Computed values

La migration by the vacancy mechanism in Ni3Si [Pm-3m] (on Ni's site, paired with a vacancy of Ni) was studied in r2SCAN (remark: in the lowest pair an atom of Si has filled the Ni vacancy and left its own site empty), where its Bader charge of La in the lowest-energy configuration equals 1.13 e, its magnetic moment of La in the lowest-energy state equals 0 Bohr magnetons, its ΔV_rel (ground state) equals 14.4 Å^3, its nearest lanthanum-nickel separation in the lowest-energy state equals 2.40 Å and its nearest lanthanum-silicon separation in the lowest-energy state equals 2.98 Å.

Within r2SCAN, migration of the vanadium interstitial in molybdenum mononitride [Pnma] (axes b < c < a) (remark: not checked against measurements; the perfect host can distort, which makes this less sure) is found to have an E_m along [010] of 2.79 eV, an E_m in the (001) plane of 3.01 eV, a migration energy for three-dimensional diffusion of 3.19 eV and a highest saddle-point energy along the V diffusion path relative to bulk V of 7.64 eV.

Within r2SCAN+rVV10, the etch step (*N)2(*NH)SiCl + HCl(g) + H2O(g) → (*N)(*NH)SiCl2 + *NH + H2O(g) (HCl breaking the Si-N back bond (to *N), with H2O as the proton's relay) on NH2/NH-terminated β-Si3N4(0001) (6.0 NH2/nm², 6.0 NH/nm²) (1.50 nm² cell) (remark: a proton is already shared or passed in the adsorbed state) is found to have a ZPE(TS) − ZPE(adsorbed reactant) of -0.03 eV and a zero-point energy correction to the co-adsorption energy of the two reactant molecules of 0.24 eV.

Within r2SCAN, one W interstitial in organosilicate glass (SiCOH) with one CH3 per Si (charge +1, mean over cells' lowest sites) (remark: the glass is a bond-switching model) is found to have an atoms-in-molecules (AIM) charge on W of 1.75 e and a net spin moment of 1 Bohr magnetons.